Calculated properties

At the r²SCAN level, RuOF₂ (space group Cc, no. 9) shows a bulk modulus B of 63 GPa.
At the r²SCAN level, KTlLa₄O₄Te₃ (space group C2/m, no. 12) shows a bulk modulus B of 40 GPa.